DFT results

When V$_{5}$Cr$_{4}$ (I4/mmm, #139) is calculated with r2SCAN-L (remark: doubtful: it includes the strain energy of another functional's geometry), the ΔH$_{f}$ is -0.04 eV per atom. When an Al-on-Zn substitution (AlZn) (next to 8 Sc and 6 Zn) in Sc$_{5}$FeZn$_{4}$ (P4/mmm, #123) (on 1 of 16 sublattice sites) is calculated with DFT-LDA, the electronic density of states near the Fermi level (within about 0.4 eV) is 0.855 states/eV per atom.